Crystal  Space group  System  Method  Remark  Result  experiment
Ba3B2Ti3O12  P-62m  (0001) in-plane biaxial strain of +1.6%, no out-of-plane cell relaxation  optB86b-vdW  -  calculated smallest direct gap 2.450 eV  -
chalcopyrite AgAlSe2  I-42d  -  HSE06  -  calculated band gap 2.3 eV  band gap 2.55 eV (chalcopyrite)
K4Pb2S2TeSe  Pm  -  PET-OMAD-S (machine-learned potential)  -  formation energy -0.9 eV per atom  -
InAsO4  I41/amd  -  SevenNet-0 (machine-learned potential)  -  lowest optical phonon at the zone centre (negative if imaginary) 70.90 cm⁻¹  -
Ba4Po3Te  Pm-3m  -  HSE06  -  formation energy -1.9 eV per atom  -
CsNaMgSe2  I-4m2  -  r2SCAN  -  volume 31 Å³ per atom  -
KGaGeSeS3  P1  -  HLE17  -  calculated smallest direct gap 2.810 eV  -
MgRuPtAl  F-43m  -  PBEsol  -  elastic Debye temperature 430.3 K  -
Tl3IBr2  Immm  -  SevenNet-l3i5 (machine-learned potential)  -  shear modulus (Hill average) 4.68 GPa; Young's modulus (Hill average) 13.00 GPa; Poisson's ratio (Hill average) 0.387; longitudinal speed of sound in a polycrystal 2.038 km/s; transverse speed of sound in a polycrystal 0.874 km/s; elastic Debye temperature 85.55 K  -
1T-NbS2  P-3m1  -  vdW-DF2  -  calculated band gap 0.0 eV  NbS2 (phase not stated): band gap 0 eV (a metal, no gap)
RuB  P-6m2  -  BLYP  -  density of states within about 0.2 eV of the Fermi level 0.320 states/eV per atom; mean Fermi velocity 6.042 10⁵ m/s  -
Na2La2SSe3  P3m1  -  DD-r²SCANH  -  calculated band gap 3.4 eV  -
Hf6SeS5  P-62m  -  PET-MAD-S 1.6 (machine-learned potential)  -  transverse speed of sound in a polycrystal 3.152 km/s; elastic Debye temperature 401.9 K  -
ScSnSbTe4  R3m  [0001] axis strained uniaxially by +2%  optB88-vdW  -  calculated band gap 0.5 eV  -
Mn2InGe  P4/mmm  -  HSE06  doubtful: it relaxed to a cell whose proportions differ from the given one's by over 8%  transverse speed of sound in a polycrystal 1.733 km/s; elastic Debye temperature 218.3 K  -
Hf3TaN  Pm-3m  -  LDA  without LO-TO splitting  highest zone-center phonon frequency 562 cm⁻¹  -